Calculated properties

* SnO2 (P42/mnm) with W on 6.25% of the Sn sites (1.7×10²¹ cm⁻³), periodic array of neutral dopants, at the undoped r2SCAN lattice, no spin-orbit coupling: HSE06 on r²SCAN geometries (remark: not checked against measurements; dopant states pin the Fermi level, so the carrier count is an estimate) ΔE on doping (lowest sublevel of the split CB edge, majority spin) -0.319 eV, lowest majority-spin CBM sublevel spectral weight 8 %, change in energy on doping of the second-lowest component of the split majority-spin conduction band edge 0.209 eV, spectral weight of the second-lowest level into which the conduction band edge splits (majority spin) 88 %